Compound & System & Method & Remark & ICOHP_avg,before of retained O–In back bonds for surface O that ends up bonded to 1 added H [eV] & avg. ICOHP (O–In back bonds, intact), after modification, surface O bound to 1 added H [eV] \\
\hline
fluorinated bixbyite In2O3(111), with 3.4 bridging F per nm², after adsorbing 0.6 HF per nm² & 1.78 nm² cell & r2SCAN+rVV10 & from a provisional projection & -4.26 & -2.58 \\